DFT results

the elementary step HCOOH* → CHOH* + O* on Cl-covered Mo(110) with 5.3 preadsorbed Cl atoms per nm² (surface cell area 1.12 nm²) was studied in harmonic transition-state theory on RPBE//rev-vdW-DF2 (remark: the barrier may be too high, as the path starts above the reactants' lowest state; the layer rearranges into a higher form than its reference, and a lower one may exist; any barrier to entering the layer is left out), where its log10(s_r) at 300 °C, with s_r the reactive sticking coefficient without blocking by the layer equals -7.5.